DFT results

Ge-Ge bond scission of the Ge model cluster GeH(GeH3)2-GeH3 by H3O⁺-mediated acid hydrolysis in water, 3 further explicit waters, etchant at 1 mol/L, an alternative to the lowest path found, direct path with no adduct; ωB97M-V/C-PCM//B3LYP-D4 (remark: this method missed its lab check; ωB97M-V's barriers for Ge and SiGe are far above those from measured etch rates); ΔG‡(25 °C, largest rise from reactants or any earlier minimum): 211.4 kJ mol⁻¹
reaction Ni(iPr-amd)* → Ni(CH3CH(CH3)NC(CH3)NC(CH3)CH3)* + H* on Al-terminated Ni2Al3(10-11), iPr-amd: N,N'-diisopropylacetamidinate; harmonic transition-state theory on r²SCAN+rVV10//rev-vdW-DF2 (remark: the same calculation in rev-vdW-DF2 missed its lab check on barriers; the barrier may be too low, as DFT didn't follow the whole path); log10 k_fwd (s⁻¹) at 200 °C: -4.1; log10 k_fwd (s⁻¹) at 300 °C: -1.2; log10 k_fwd (s⁻¹) at 400 °C: 0.8; log10(k_rev/s⁻¹) at 300 °C, per site at unit coverages: -4.1
adsorbate-free Rh(111), intact adsorbed RuCp2, coverage 1.01 per nm²; r²SCAN on r²SCAN+rVV10 geometries (remark: partly dissociated, with a bond stretched by over 18%; at best metastable, as a reacted form is lower); Φ_(surface+adsorbate): 3.74 eV
the reaction Ni(dmap)2* + H* → Ni(dmap)* + Hdmap* on Ni/Si-terminated NiSi(111) precovered with 2.6 H per nm², 1.54 nm² cell, Hdmap: 1-dimethylamino-2-propanol, dmap: 1-dimethylamino-2-propoxide; harmonic transition-state theory on r²SCAN+rVV10//rev-vdW-DF2 (remark: the same calculation in rev-vdW-DF2 missed its lab check on clean surfaces' barriers; the layer rearranges into a higher form than its reference, and a lower one may exist; the barrier may be far too high, as the path may not begin at the reactant's lowest pose; the barrier may be too low, as DFT didn't follow the whole path; may be too fast, as any rise to the separated fragments isn't counted); log10 of the forward rate constant in site⁻¹ s⁻¹ at 200 °C and unit coverages: -14.0; log10 of the forward rate constant in site⁻¹ s⁻¹ at 300 °C and unit coverages: -9.2; log10 of the forward rate constant in site⁻¹ s⁻¹ at 400 °C and unit coverages: -5.9
the reactant complex of the gas-phase insertion ScCp2Cl + SiCl2 → Sc(SiCl3)Cp2, singlet; PW6B95-D3(BJ)//ωB97X-D3(BJ) (remark: not checked against measurements); H(298 K) − ΣH(free reactants, 298 K): -121.9 kJ mol⁻¹
indium–oxygen bond rupture by the combined action of HF and H3O⁺ in water for the In(OH)2(H2O)–OSi(OH)3 cluster representing indium silicate, 3 further explicit waters, etchant at 1 mol/L, its parts already together, a path on which the metal first binds the new group; B3LYP-D4/C-PCM (remark: this method missed its lab check; the metal has fewer neighbors than in many solids, so may react far more easily than its film; the metal may hold too few waters; ωB97M-V's barriers on metals are below measured ones; forms with a further bridge, which can be much lower, were left out); ΔG at 25 °C from the lower to the upper of the two points defining the ωB97M-V barrier: 49.6 kJ mol⁻¹
tetragonal (P42/nmc) Hf0.5Zr0.5O2 with La on 12.5% of the cation sites and compensating vacancies on 3.12% of the O sites, clamped to the polar phase's (001) plane at +2% biaxial strain, in its own lowest orientation, one quasi-random Hf14Zr14La4O62 cell; HSE06 on r²SCAN+rVV10 geometries (remark: not checked against measurements; the polar phase is strongly distorted; the tetragonal cell is distorted, and is tetragonal only on average); top of the occupied states relative to that of the polar orthorhombic Pca2_1 film, anion-aligned: 0.18 eV; conduction-band-minimum shift from the polar Pca21 film's value, anion-aligned: 0.24 eV
alpha-quartz silica [P3221], Te substituting for O (TeO), charge +1, spin 1/2, about C1 symmetry, nucleus: Te with 2 Si at 2.45 to 2.47 Å, part of the defect and with the most spin; HSE06 (remark: the isotropic part lacks core polarization; in a test radical the isotropic part was over 25% off the all-electron value); smallest-magnitude principal value of the ¹²⁵Te hyperfine tensor: 1462 MHz; intermediate-magnitude principal value of the ¹²⁵Te hyperfine tensor: 1486 MHz; principal hyperfine constant A of ¹²⁵Te with the greatest absolute value: -1649 MHz
CH3CH2CH2* → CH3CHCH2* + H* step on a η2-CuAl(001) slab with Al/Cu termination, Miller indices referred to axes b < c < a; r²SCAN+rVV10//rev-vdW-DF2 (remark: the same calculation in rev-vdW-DF2 missed its lab check); activation energy (E_a) relative to the adsorbed reactant state: 1.19 eV
Ge(111) surface with each topmost Ge atom bonded to one H atom, etch step (*Ge)GeCl3 + H2O(g) → *GeH + GeCl3(OH)(g) (H2O breaking the last Ge-Ge back bond), 1.25 nm² cell; r²SCAN+rVV10 (remark: this method missed its lab check on barriers); E_a (from the adsorbed state): 2.28 eV; transition-state energy relative to the separated reactants: 2.00 eV; E_a,rev (from adsorbed products): 1.61 eV; max(E_later − E_earlier) over all pairs of states on the reaction pathway, desorption included: 2.28 eV
a single Mo adatom on monolayer h-BN under 3% of biaxial tension; rev-vdW-DF2 (remark: the same calculation in r2SCAN+rVV10 missed its lab check on barriers; a barrier under about 0.01 eV isn't resolved); surface migration energy by the hopping mechanism, easiest direction: 0.005 eV
bare rutile GeO2(110), ordered monolayer of the amine C6H7N (R-NH2 → RNH2*, R = phenyl), 3.74 molecules per nm², 2 per cell; BEEF-vdW on rev-vdW-DF2 geometries (remark: not checked against measurements; sensitive to the slab's thickness; not every molecule is bonded to the surface); SAM formation energy per molecule vs the unfunctionalized surface and gas-phase precursor (negative if exothermic): -1.12 eV